First-principles data

When Ca4Pd4Sn3 [C2/c] is calculated with r2SCAN meta-GGA, the nearest neighbours (Pd–Sn) is 2.63 Å and the nearest neighbours (Ca–Pd) is 2.96 Å. When MgRh2SnO6 [R3] is calculated with r2SCAN meta-GGA, the nearest neighbours (Mg–O) is 2.03 Å, the nearest neighbours (Sn–O) is 2.03 Å and the nearest neighbours (Rh–O) is 2.06 Å.